* aqueous Si–Si hydrolysis of the silicon model cluster Si(SiH3)2F–SiH3, 3 further explicit waters, in pure water, associative path: r²SCAN-D4/SMD//B3LYP-D4 (remark: this method missed its lab check; the change with temperature is unreliable) log10 of the Eyring rate per bond in s⁻¹ (80 °C, in pure water) -2.8, log10 of the Eyring rate per bond in s⁻¹ (160 °C, in pure water) -1.3
* F_O substitutional defect in the TiN(001)/m-ZrO2(010)/TiN(001) heterostructure, 2.0 Å from the electrode's outer plane at interface 1, at a site bonded to 1 Ti + 2 Zr, 9.2×10¹³ per cm²: GGA-PBEsol (remark: one site in one model; the oxide holds a little charge at the Fermi level; only its sign was checked against measurements) shift of the electron barrier (positive if the effective work function rises) -0.07 eV
* amorphous InGaZnO4 of low density (4.75 g/cm³), O atom (bonded to 2 In, 1 Ga and 1 Zn; 2.77 Å from the defect) at an O vacancy holding one H (charge +1; as H on metal; the missing O was bonded to 2 In and 1 Zn; nearest metals In at 1.7 Å, In at 2.4 Å, Ga at 3.1 Å, Zn at 3.3 Å and In at 3.6 Å): r²SCAN (remark: such values missed their lab check; a learned potential made the glass) quadrupole coupling C_Q of ¹⁷O 3.19 MHz, field-gradient asymmetry η 0.53
* the gas-phase reaction H2O + cyclo[OSiH2OSiH2] → HOSiH2OSiH2OH, second reactant: a molecular model of a siloxane ring of two Si; surface modeled: silica: PW6B95-D3(BJ)//ωB97X-D3(BJ) (remark: not checked against measurements) reaction enthalpy at 298 K -117.1 kJ/mol
* O3≡Ge• dangling bond near the GeO2/Ge(001) interface, 3.7 Å into the amorphous GeO2 from interface 2, total charge 0, reaction: Ge• + NH3 → Ge-NH2 + H: r²SCAN+rVV10 (remark: one path at one site in one model; the bonds that change differ from those named; an end point may not be fully relaxed; the end is hardly a minimum; the products have a lower arrangement; not checked against measurements) reverse barrier 0.00 eV
* Ni2Si (dinickel silicide) in #62, 0.2 at.% excess Ni: PBEsol + transition-state theory with r²SCAN vibrations (remark: the same calculation in r2SCAN missed its lab check on diffusion in compounds; a lower path may exist) Arrhenius activation energy at 300 °C of the net-transport (not tracer) diffusivity of whole formula units (along c) 2.72 eV, log10 of the net-transport (not tracer) diffusivity of whole formula units in cm²/s at 100 °C (along c) -38.9, log10 of the net-transport (not tracer) diffusivity of whole formula units in cm²/s at 300 °C (along c) -26.1, log10 of the net-transport (not tracer) diffusivity of whole formula units in cm²/s at 400 °C (along c) -22.5
* PtCl(CO)* -> Pt(CO)* + Cl* on PtSi(011) with Si termination, in the b < a < c setting: r²SCAN+rVV10//rev-vdW-DF2 (remark: this method puts whole depositions too far uphill) reaction energy (each species adsorbed separately) -0.78 eV
* amorphous phase of In-Ga-Zn-O with 1:3:2 cation stoichiometry, O atom (bonded to 1 In, 1 Ga and 2 Zn at 1.93 to 2.26 Å), defect-free, quenched sample 2: r²SCAN with semicore states (remark: such values missed their lab check; a learned potential made the glass) quadrupole coupling C_Q of ¹⁷O -3.35 MHz
* monoclinic hafnium oxide, Mn(Hf), charge -2, spin 5/2, about C1 symmetry, nucleus: O with 3 Hf at 2.08 to 2.20 Å and 1 Mn at 2.34 Å, 2.34 Å from the atom with the most spin: HSE06 net p spin on the atom (in its PAW sphere) 0.018 electrons
* a free-standing (001) film of 6 cation layers cut from monoclinic (P21/c) ZrO2, with 2 × (O replaced by 2 F) on each face per 27 Å² cell: HSE06 on r²SCAN+rVV10 geometries (remark: not checked against measurements) surface energy (mean of both faces, relative to the crystal and free HF and H2O at 0 K) -0.97 J/m2, energy relative to the bulk monoclinic (P21/c) phase and free HF and H2O at 0 K -271.9 meV per cation, energy change from the bare film (per O replaced by 2 F, taking up HF and giving off H2O, negative if favorable) -2.053 eV, magnitude of the difference between its faces' vacuum levels 0.00 eV, change in ionisation energy from the bare film (from the bulk band edge, mean of both faces) 1.84 eV
* MgCd in #51, r2SCAN structure, axes b < a < c: HSE06 ballistic conductance per area (across the (111) plane) 0.597 ×10¹⁵ S/m²
* IrSi (iridium monosilicide) in #62, 0.2 at.% excess Si: RPBE + transition-state theory with r²SCAN vibrations (remark: the same calculation in r2SCAN missed its lab check on diffusion in compounds; the perfect crystal would probably distort at 0 K; a lower path may exist; the crystal distorts easily, so it may depend on the cell; may not be converged with the cell's size) Arrhenius activation energy at 300 °C of the net-transport (not tracer) diffusivity of whole formula units (along b) 2.25 eV, log10 of the net-transport (not tracer) diffusivity of whole formula units in cm²/s at 100 °C (along b) -37.0, log10 of the net-transport (not tracer) diffusivity of whole formula units in cm²/s at 300 °C (along b) -26.3, log10 of the net-transport (not tracer) diffusivity of whole formula units in cm²/s at 400 °C (along b) -23.4
* amorphous TiO2 surface bearing 4.1 OH groups per nm², reaction O-H* + RuCp2 → O-Ru(C5H5)* + CpH (RuCp2 = bis(cyclopentadienyl)ruthenium), 1.46 nm² cell: r²SCAN+rVV10 (remark: this method missed its lab check on barriers; one patch of a glass that a learned potential made) activation barrier (from the adsorbed state) 1.57 eV, transition-state energy (relative to the separated reactants) 0.51 eV
* H_i defect in amorphous In-Ga-Zn oxide, cation ratio In:Ga:Zn = 4:2:3: HSE06 (relaxed in HSE06) (remark: a learned potential made the glass; not checked against measurements; leaves out levels buried in the valence band; some of its traps are shallow in r2SCAN, and may ionise in a larger cell) standard deviation over sites of the filled Kohn-Sham defect level (charge -1, as a hydroxyl beside two trapped electrons) 0.35 eV
* attack by H2O2, with retention of its O–O bond, that ruptures the Zr–O bond of a ZrF3-OZr(OH)3 cluster representing ZrO2 in aqueous medium, 3 further explicit waters, etchant at 1 mol/L, a path on which the metal first binds the new group: ωB97M-V/C-PCM//B3LYP-D4 (remark: this method missed its lab check; the change with temperature is unreliable; the metal has fewer neighbors than in many solids, so may react far more easily than its film; the metal may hold too few waters; ωB97M-V's barriers on metals are below measured ones; forms with a further bridge, which can be much lower, were left out) log10 of the Eyring rate per bond in s⁻¹ (80 °C, 1 mol/L of etchant) 4.3
* low quartz (silica), Sn(Si)-V(O), net spin 0 μB at charge 0 and 1 μB at charge -1: HSE06 transition level above valence band (0/-1) 6.44 eV, transition level below conduction band (0/-1) 1.38 eV
* gas-phase dissociative ionization e⁻ + GeH2Et2 → GeHEt2⁺ + H + 2 e⁻: PBE0-D3(BJ)//ωB97X-D3(BJ) (remark: not checked against measurements) thermochemical threshold energy at 0 K 10.00 eV
* amorphous Si3N4 surface with 4.3 NH2 nm⁻² and 4.3 NH nm⁻², reaction [C2H4S2]H* + MoO2Cl2 → [C2H4S2]MoO2Cl* + HCl at a full inhibitor layer of 1,2-ethanedithiol (bound by ethanedithiol + NH2* → C2H5S2* + NH3; 3.4 per nm²), less one molecule per cell,, 1.16 nm² cell: ωB97M-V//r²SCAN+rVV10 (remark: not checked against measurements; its edge-sharing tetrahedra may be unusually reactive; one patch of a glass that a learned potential made; the reference layer relaxed to a lower form; the slab has a lower form) transition-state energy (relative to the separated reactants) 0.22 eV, activation barrier (from the adsorbed state) 1.18 eV, reaction energy (from the separated reactants to the adsorbed products) -0.15 eV, reaction energy (from the separated reactants to the separated products) 0.03 eV
* surface reaction Si3H8(ad) → SiH3SiHSiH3(ad) + H(ad) on the Si termination of tetragonal MoSi2(112) in the presence of preadsorbed Si (16.9 atoms per nm²), 1.24 nm² cell: harmonic transition-state theory on RPBE//rev-vdW-DF2 (remark: the layer has a lower arrangement that the search missed; the surface itself rearranges; counts from the reactant's rearranged layer) log10 of the reaction probability per collision from the gas (300 °C) -13.4
* 4H-SiC(0001), with one H on each top Si atom, reaction Si-H* + SiMe3(NMe2) → Si-NMe2* + SiHMe3 (SiMe3(NMe2) = (dimethylamino)trimethylsilane), 0.98 nm² cell: r²SCAN+rVV10 (remark: on the hexagonally stacked one of this polytype's two terraces) length of the new Si-N bond in the product 1.73 Å
* CH3CN on Ir(111): rev-vdW-DF2 shortest bond from adsorbate C to surface Ir 2.04 Å, shortest bond from adsorbate N to surface Ir 2.01 Å, C-H bond length within the adsorbate 1.10 Å, C-C bond length within the adsorbate 1.50 Å, C-N bond length within the adsorbate 1.34 Å
* reaction Ti(CH3)Cl3* + SiH3* → Ti(CH3)Cl2* + SiH3Cl* on Si-terminated C49-TiSi2(021) (axes a < c < b): harmonic transition-state theory on rev-vdW-DF2 (remark: this method missed its lab check on barriers; the surface itself rearranges; the barrier may be too low, as DFT didn't follow the whole path; DFT didn't follow the whole path) log10 of the backward rate constant in s⁻¹ (300 °C, per site at unit coverages) 2.2
* amorphous silicon oxyfluoride (SiOF) whose F atomic fraction is 7% (represented by Si36F8O68), one N2 molecule, at one cell's lowest site, centred 2.98 Å from the nearest atom of the undisturbed glass, closest contact N to F 3.07 Å: PBE0-D3(BJ) on r²SCAN+rVV10 geometries (remark: not checked against measurements; the glass is a bond-switching model) solution energy (from the free gas, negative if bound) -0.24 eV
* gas-phase reaction Hf(CH3O)3Cp + cyclo[CH2SiH2CH2SiH2] → Hf(CH2SiH2CH2SiH2(cyclo[CHCHCHCHCH]))(CH3O)3, second reactant: a molecular model of a carbosilane ring of two Si; surface modeled: a low-k organosilicate: ωB97X-D3(BJ) (remark: another of the model's groups binds in the highest saddle, which may lie too low) activation entropy at 298 K and 1 bar (from separated reactants, singlet path) -199.4 J/(mol K), zero-point contribution to the activation enthalpy (from separated reactants, singlet path) 4.9 kJ/mol
* NiCl2(10-14) surface, top Ni atom (originally bonded to 5 Cl) carrying 2 I (the surface has 2 Cl fewer), 1.44 nm² cell: r²SCAN+rVV10 Bader charge of the Ni atom 0.95 e, total Bader charge of the ligands -0.65 e, outward displacement of the Ni atom 0.14 Å, length of the Ni atom's shortest bond to the surface 2.29 Å, number of the Ni atom's remaining bonds to the surface 3
* H3PO4-induced splitting of Si(OH)3-OSiH3 (SiO2 model cluster) at its Si–O bond under aqueous conditions, 3 further explicit waters, etchant at 1 mol/L, associative path: DLPNO-CCSD(T)/CBS//B3LYP-D4 plus ωB97M-V/SMD solvation (remark: this method missed its lab check; the change with temperature is unreliable) log10 of the Eyring rate per bond in s⁻¹ (80 °C, 1 mol/L of etchant) -0.4, log10 of the Eyring rate per bond in s⁻¹ (160 °C, 1 mol/L of etchant) -0.1
* CH2CNC on Ru(0001): rev-vdW-DF2 net Bader charge on the adsorbate -0.94 e, work function change on adsorption (one adsorbate per 1.02 nm²) -0.02 eV, highest harmonic wavenumber of the adsorbate 3045 cm-1
* gaseous Al(OiPr)3, name: triisopropoxoaluminium: r²SCAN-D4//ωB97X-D3(BJ) (remark: not checked against measurements) vertical ionization energy 8.88 eV, adiabatic ionization energy 8.71 eV, adiabatic electron affinity 0.33 eV, anion vertical detachment energy 1.63 eV
* the aqueous cleavage of the Si-C bond of SiF-CH2 at a corner of the cage Si4(CH2)6, whose other corners bear H (a cluster model of SiC) by water, 3 further explicit waters, in pure water, an alternative to the lowest path found, associative path: ωB97M-V/C-PCM//B3LYP-D4 (remark: this method missed its lab check) Gibbs energy barrier at 25 °C (largest rise from the reactants or any minimum reached first) 201.4 kJ/mol
* amorphous In-Ga-Zn oxide (In:Ga:Zn = 1:2:1), H that isn't a hydroxyl's at interstitial H (charge 0; with a neutral H atom or a hole on O): r²SCAN (remark: a learned potential made the glass; such forms are almost never the stable ones; some sites aren't minima in HSE06; some sites ionize in HSE06) isotropic ¹H hyperfine coupling (mean over 9 sites) 1025 MHz, isotropic ¹H hyperfine coupling (lowest of 9 sites) 770 MHz, isotropic ¹H hyperfine coupling (highest of 9 sites) 1257 MHz, scatter (1σ) of the isotropic ¹H hyperfine coupling (over 9 sites) 142 MHz
* AlN(0001) with 75% of the surface Al atoms bearing NH2 and 25% bearing NH3, reaction Ru(chd)(CO)3 → Ru(chd)(CO)2* + CO (Ru(chd)(CO)3 = tricarbonyl(1,3-cyclohexadiene)ruthenium), 1.00 nm² cell: HSE06-D3(BJ)//r²SCAN+rVV10 (remark: r2SCAN+rVV10 missed its lab check on barriers; the polar slab has an unscreened field) activation barrier (from the adsorbed state) 1.96 eV, transition-state energy (relative to the separated reactants) 1.33 eV
* isolated C adatom on Ti(0001): r²SCAN+rVV10 (remark: this method missed its lab check on barriers; the adatom is metastable, as it's lower once it enters or rearranges the surface; it may sink or react before it hops) hopping diffusion barrier in the easiest direction 0.604 eV